[harmonic transition-state theory on r2SCAN+rVV10//rev-vdW-DF2] the reaction CH3CH2CH2CH* → CH3CH2CH2C* + H* on Pt(111) (remark: the same calculation in rev-vdW-DF2 missed its lab check on barriers): log10 of the forward rate coefficient in s⁻¹ at 200 °C = 12.2, log10 of the forward rate coefficient in s⁻¹ at 300 °C = 12.2, log10 of the forward rate coefficient in s⁻¹ at 400 °C = 12.3, log10 of the reverse rate constant in s⁻¹ at 300 °C, per site at unit coverages = 3.0
[harmonic transition-state theory on rev-vdW-DF2] Mo(CH₂CHCH₂)₄* + O* → Mo(CH₂CHCH₂)₃(CH₂CHCH)* + OH* on Mo(110) (9.1 O/nm² precoverage), 1.75 nm² cell (remark: this method missed its lab check on clean surfaces' barriers; may be too fast, as any rise to the separated fragments isn't counted): log10 k_fwd (s⁻¹ per site, unit coverages) at 200 °C = -0.2, log10 k_fwd (s⁻¹ per site, unit coverages) at 300 °C = 2.1, log10 k_fwd (s⁻¹ per site, unit coverages) at 400 °C = 3.8
[harmonic transition-state theory on r2SCAN+rVV10//rev-vdW-DF2] decomposition of adsorbed Al(CH₃)₂Cl to adsorbed Al(CH₃)Cl and CH₃ over Al/Sc-terminated Al₃Sc(111) with 10.3 preadsorbed scandium atoms per square nanometer, 1.16 nm² cell (remark: the same calculation in rev-vdW-DF2 missed its lab check on clean surfaces' barriers; the surface itself rearranges; may include the slab's own magnetism; the program warned about an electronic state; an adsorbed state may be short-lived; it may split as it lands; the barrier may be too high, as the path starts above the reactants' lowest state; may be too fast, as any rise to the separated fragments isn't counted): log10 of the forward rate coefficient in s⁻¹ at 200 °C = 5.6, log10 of the forward rate coefficient in s⁻¹ at 300 °C = 7.0, log10 of the forward rate coefficient in s⁻¹ at 400 °C = 7.9
[harmonic transition-state theory on rev-vdW-DF2] the reaction PtF4* → PtF3* + F* on Si-terminated PtSi(011) (axes b < a < c) precovered with 12.7 Pt per nm², 1.58 nm² cell (remark: this method missed its lab check on clean surfaces' barriers; the surface itself rearranges; the layer rearranges into a lower form than its reference; an adsorbed state may be short-lived; the layer has a lower arrangement that the search missed; counts from the reactant's rearranged layer; the top may be too high, as its layer is in a higher form than the reactant's; the layer is metastable): log10 of the forward rate coefficient in s⁻¹ at 200 °C = 10.9, log10 of the forward rate coefficient in s⁻¹ at 300 °C = 11.3, log10 of the forward rate coefficient in s⁻¹ at 400 °C = 11.5
[harmonic transition-state theory on optB88-vdW//rev-vdW-DF2] reaction HfCp(NH)Cl3* + H* → HfCp(NH)Cl2* + HCl* on Hf/N-terminated HfN(100) (remark: the same calculation in rev-vdW-DF2 missed its lab check on barriers; only an estimate, as no saddle converged; a reactant or product has no intact minimum): log10 k_fwd (s⁻¹ per site, unit coverages) at 200 °C = -24.4, log10 k_fwd (s⁻¹ per site, unit coverages) at 300 °C = -17.7, log10 k_fwd (s⁻¹ per site, unit coverages) at 400 °C = -13.0
[harmonic transition-state theory on rev-vdW-DF2] Cl transfer to the surface (NbCl₅* → NbCl₄* + Cl*) on the Si-terminated NbSi₂(101̄2) slab with a preadsorbed I layer of 5.2 atoms nm⁻², 1.53 nm² cell (remark: this method missed its lab check on clean surfaces' barriers; only an estimate, as no saddle converged; may be too fast, as any rise to the separated fragments isn't counted): log10 of the forward rate coefficient in s⁻¹ at 200 °C = 8.9, log10 of the forward rate coefficient in s⁻¹ at 300 °C = 9.3, log10 of the forward rate coefficient in s⁻¹ at 400 °C = 9.7
[harmonic transition-state theory on optB88-vdW//rev-vdW-DF2] *HCOOH → *COOH + *H on PF₃*-precovered Ir(111), 2.9 PF₃* nm⁻², 1.03 nm² cell (remark: the same calculation in rev-vdW-DF2 missed its lab check on clean surfaces' barriers): log10 of the forward rate coefficient in s⁻¹ at 200 °C = 6.1, log10 of the forward rate coefficient in s⁻¹ at 300 °C = 7.2, log10 of the forward rate coefficient in s⁻¹ at 400 °C = 8.0, log10 of the reverse rate constant in s⁻¹ at 300 °C, per site at unit coverages = 1.0
[harmonic transition-state theory on rev-vdW-DF2] reaction Co(acac)3* → Co(CH3C(O)CHC(CH2)O)(acac)2* + H* on Si-terminated CoSi2(111) precovered with 2.0 N(CH3)2 per nm², 1.49 nm² cell, acac: acetylacetonate (remark: this method missed its lab check on clean surfaces' barriers; may be too fast, as any rise to the separated fragments isn't counted): log10 of the forward rate coefficient in s⁻¹ at 200 °C = -1.5, log10 of the forward rate coefficient in s⁻¹ at 300 °C = 0.7, log10 of the forward rate coefficient in s⁻¹ at 400 °C = 2.2, log10 of the reactive sticking probability at 300 °C, assuming no blocking by the layer = -10.9